Computed values

| formula | symmetry | system | method | remark | energy of formation [eV] |
|---|---|---|---|---|---|
| Ga₂Hf₅Ir | Fmmm | neutral antisite Ir on the Ga sublattice, 32-atom cell, from the pure elements | r2SCAN+SOC | doubtful: it includes the strain energy of another functional's geometry | -0.95 |